Computed values

Compound & System & Method & Remark & E$_{rem}$, lowest value among the sites found, any ligands sourced from the surface [eV] \\
\hline
silicon (111) surface, fully chlorine-terminated with one Cl per top Si atom, after adsorbing 6.9 Cl per nm² & removal of one surface atom as SiCl2(g), A = 1.15 nm² per surface cell & HSE06//r2SCAN+rVV10 & not checked against measurements; a rebuilt layer, which a real surface needn't reach; an upper bound & 1.36 \\
pristine InP(110) after adsorption of 8.2 HBr/nm² & removal of one surface atom as InBr3(g), A = 1.47 nm² per surface cell & HSE06//r2SCAN+rVV10 & not checked against measurements; a rebuilt layer, which a real surface needn't reach; an upper bound & 2.28 \\